α-Ga2O3 (space group R-3c), interstitial Fe, charge +2, 4 unpaired electrons, no free-carrier scattering, 1e20 defects/cm³ by PBEsol (partly with r2SCAN force constants) + T-matrix and Boltzmann transport (remark: the same calculation in r2SCAN missed its lab check on dopants that give free carriers; the defect's scattering is probably a little low; leaves out scattering by the defect's spin or reorientation) -> defect contribution to the mean phonon scattering rate at 1.5 THz 9.4 ns⁻¹, defect contribution to the mean phonon scattering rate at 2 THz 58 ns⁻¹, defect contribution to the mean phonon scattering rate at 3 THz 200 ns⁻¹, defect contribution to the mean phonon scattering rate at 4 THz 120 ns⁻¹, defect contribution to the mean phonon scattering rate at 6 THz 140 ns⁻¹, defect contribution to the mean phonon scattering rate at 8 THz 180 ns⁻¹
α-BeO, indium replacing beryllium, charge -1, no free-carrier scattering, 1e20 defects/cm³ by HSE06 (partly with r2SCAN force constants) + T-matrix and Boltzmann transport (remark: the same calculation in r2SCAN missed its lab check on dopants that give free carriers; the defect's scattering is probably a little low; from a small supercell, whose images affect the defect strongly) -> defect contribution to the mean phonon scattering rate at 3 THz 310 ns⁻¹, defect contribution to the mean phonon scattering rate at 4 THz 390 ns⁻¹, defect contribution to the mean phonon scattering rate at 6 THz 84 ns⁻¹, defect contribution to the mean phonon scattering rate at 8 THz 150 ns⁻¹, defect contribution to the mean phonon scattering rate at 12 THz 200 ns⁻¹, defect contribution to the mean phonon scattering rate at 16 THz 240 ns⁻¹
zinc blende AlAs (space group No. 216), tin replacing arsenic, charge -1, no free-carrier scattering, 1e20 defects/cm³ by HSE06 (partly with r2SCAN force constants) + T-matrix and Boltzmann transport (remark: the same calculation in r2SCAN missed its lab check on dopants that give free carriers; the defect's scattering is probably a little low) -> defect contribution to the mean phonon scattering rate at 0.5 THz 0.012 ns⁻¹, defect contribution to the mean phonon scattering rate at 1 THz 0.26 ns⁻¹, defect contribution to the mean phonon scattering rate at 1.5 THz 2.6 ns⁻¹, defect contribution to the mean phonon scattering rate at 2 THz 42 ns⁻¹, defect contribution to the mean phonon scattering rate at 3 THz 77 ns⁻¹, defect contribution to the mean phonon scattering rate at 4 THz 56 ns⁻¹
zinc blende BP (space group No. 216), chromium replacing boron, neutral, 3 unpaired electrons, 1e20 defects/cm³ by HSE06 (partly with r2SCAN force constants) + T-matrix and Boltzmann transport (remark: the same calculation in r2SCAN missed its lab check; leaves out scattering by the defect's spin or reorientation; rough, as its electronic state depends on the k-points; rough, as an atom is too loosely held to be harmonic) -> defect contribution to the mean phonon scattering rate at 1.5 THz 44 ns⁻¹, defect contribution to the mean phonon scattering rate at 2 THz 22 ns⁻¹, defect contribution to the mean phonon scattering rate at 3 THz 19 ns⁻¹, defect contribution to the mean phonon scattering rate at 4 THz 130 ns⁻¹, defect contribution to the mean phonon scattering rate at 6 THz 190 ns⁻¹, defect contribution to the mean phonon scattering rate at 8 THz 180 ns⁻¹
wurtzite GaN (space group No. 186), arsenic replacing nitrogen, neutral, 1e20 defects/cm³ by PBEsol (partly with r2SCAN force constants) + T-matrix and Boltzmann transport (remark: the same calculation in r2SCAN missed its lab check) -> defect contribution to the mean phonon scattering rate at 1 THz 0.092 ns⁻¹, defect contribution to the mean phonon scattering rate at 1.5 THz 0.62 ns⁻¹, defect contribution to the mean phonon scattering rate at 2 THz 3.2 ns⁻¹, defect contribution to the mean phonon scattering rate at 3 THz 110 ns⁻¹, defect contribution to the mean phonon scattering rate at 4 THz 65 ns⁻¹, defect contribution to the mean phonon scattering rate at 6 THz 55 ns⁻¹
zinc blende CSi, manganese replacing carbon, charge +2, 3 unpaired electrons, Mn relaxed off the site, like an interstitial beside a vacancy, no free-carrier scattering, 1e20 defects/cm³ by r2SCAN + T-matrix and Boltzmann transport (remark: this method missed its lab check on dopants that give free carriers; the defect's scattering is probably a little low; leaves out scattering by the defect's spin or reorientation) -> defect contribution to the mean phonon scattering rate at 2 THz 0.90 ns⁻¹, defect contribution to the mean phonon scattering rate at 3 THz 11 ns⁻¹, defect contribution to the mean phonon scattering rate at 4 THz 260 ns⁻¹, defect contribution to the mean phonon scattering rate at 6 THz 180 ns⁻¹, defect contribution to the mean phonon scattering rate at 8 THz 230 ns⁻¹, defect contribution to the mean phonon scattering rate at 12 THz 160 ns⁻¹
c-Si, substitutional zinc impurity, charge -2, no free-carrier scattering, 1e20 defects/cm³ by PBEsol (partly with r2SCAN force constants) + T-matrix and Boltzmann transport (remark: the same calculation in r2SCAN missed its lab check on dopants that give free carriers) -> defect contribution to the mean phonon scattering rate at 1 THz 0.15 ns⁻¹, defect contribution to the mean phonon scattering rate at 1.5 THz 1.1 ns⁻¹, defect contribution to the mean phonon scattering rate at 2 THz 7.8 ns⁻¹, defect contribution to the mean phonon scattering rate at 3 THz 130 ns⁻¹, defect contribution to the mean phonon scattering rate at 4 THz 98 ns⁻¹, defect contribution to the mean phonon scattering rate at 6 THz 81 ns⁻¹
zinc-blende GaP (space group F-43m), As on P's site, neutral, 1e20 defects/cm³ by HSE06 (partly with r2SCAN force constants) + T-matrix and Boltzmann transport (remark: the same calculation in r2SCAN missed its lab check) -> defect contribution to the mean phonon scattering rate at 0.5 THz 0.0037 ns⁻¹, defect contribution to the mean phonon scattering rate at 1 THz 0.069 ns⁻¹, defect contribution to the mean phonon scattering rate at 1.5 THz 0.48 ns⁻¹, defect contribution to the mean phonon scattering rate at 2 THz 3.0 ns⁻¹, defect contribution to the mean phonon scattering rate at 3 THz 27 ns⁻¹